DFT results

Formula	Space group	Case	Theory	Remark	Result
single Pt-for-Ni substitution in the top atomic plane of a ferromagnetic Ni(100) slab	-	-	r2SCAN+rVV10 on rescaled rev-vdW-DF2 geometries	the same calculation in rev-vdW-DF2 missed its lab check on pure metals	substitution energy ΔE_sub (Pt source: solid Pt, Ni sink: bulk ferromagnetic Ni) -0.60 eV; ΔE_seg (this site minus the equivalent site at 5.2 Å depth) -0.39 eV
gas-phase dissociation GaCl2(hmds)⁺ → GaCl(hmds)⁺ + Cl	-	hmds: bis(trimethylsilyl)amido	ωB97M-V//ωB97X-D3(BJ)	not checked against measurements	dissociation energy at 0 K 2.34 eV
1T-hafnium(IV) sulfide	P-3m1	point defect Mn_i, best-case growth conditions for incorporation, μ_Mn = -0.48 eV with the elemental standard state as zero	r2SCAN+rVV10 with HSE06 band edges	a lower state may be missing; the defect may not keep this charge in a larger cell; not checked against measurements	formation energy (charge +3, Fermi level at VBM) -2.71 eV
beta-trisilicon tetranitride	P63/m	Hf_Si-P_Si pair, minimum-energy configuration at every charge state	HSE	not checked against measurements	V_rel (q = +1, EF = VBM) 8.8 Å³; trace of the relaxation volume tensor for q = +1, EF at the CBM 11.0 Å³; linear strain dependence of the formation energy under in-plane biaxial tension on (001), defect charge +1, Fermi level pinned at the valence band edge -198 meV/%; rate of change of the formation energy with uniaxial-stress tensile strain along [100], q = +1, Fermi energy at the valence band edge, lowest value over orientations -148 meV/%; formation energy change per unit tensile strain under [100] uniaxial stress, highest value over orientations, q = +1, EF at the valence band maximum -9 meV/%
amorphous InGaZnO4 cooled from the melt at 270 K/ps	-	mean spectrum of 8 random O atoms, pristine structure from quench run 7, 1 eV line broadening, absolute energy scale set by the measured peak of ZnO	LAK with a full core hole on r2SCAN geometries	not checked against measurements; a learned potential made the glass	σ_peak of the O K-edge absorption (single peak) 0.94 Mb
initially clean Ru(10-10) with 17.4 O atoms added per nm²	-	recoil ejection of O from the surface, O recoil perpendicular to and away from the surface, outermost site, 2 O–Ru surface bonds, cell area 0.92 nm², 0 K	r2SCAN molecular dynamics	this method missed its lab check on differences between elements' cohesive energies; from the kinematics of one elastic head-on hit from behind, so not a sputtering threshold	incident He ion energy Ei at which T_max reaches the recoil threshold 10.3 eV; incident Ne ion energy Ei at which T_max reaches the recoil threshold 6.66 eV; incident Ar ion energy Ei at which T_max reaches the recoil threshold 8.05 eV; incident Kr ion energy Ei at which T_max reaches the recoil threshold 12.2 eV; incident Xe ion energy Ei at which T_max reaches the recoil threshold 17.0 eV; threshold incident electron energy Eth for knock-on ejection 45.9 keV
As substituting for Si at the metastable form of the coincidence interface of C54 TiSi2(001) with N-terminated wurtzite AlN(000-1)	-	one solute atom per 0.79 nm², matched at 4:9 surface cells, rotated by 0.1°, AlN strained by 2.5% and 1.9%, with a the shortest axis and c the longest	RPBE	the same calculation in r2SCAN missed its lab check; an idealized interface, with no sites tried inside the AlN; the clean interface may be only metastable; a lower, rearranged form isn't counted; may depend strongly on the coverage; the conductor would break within itself first; the fracture surfaces are metastable	ΔW_sep per solute atom (Rice-Wang), solute on the TiSi2 fracture surface, negative for embrittlement -0.70 eV
diamond cubic elemental silicon	Fd-3m	Zn_Si-Zn_Si pair, minimum-energy configuration at every charge state	r²SCAN	-	V_rel (q = -2, EF = VBM) 5.3 Å³; trace of the relaxation volume tensor for q = -2, EF at the CBM 10.9 Å³; linear strain dependence of the formation energy under in-plane biaxial tension on (001), defect charge -2, Fermi level pinned at the valence band edge -40 meV/%; rate of change of the formation energy with uniaxial-stress tensile strain along [110], q = -2, Fermi energy at the valence band edge, lowest value over orientations -66 meV/%; formation energy change per unit tensile strain under [110] uniaxial stress, highest value over orientations, q = -2, EF at the valence band maximum 29 meV/%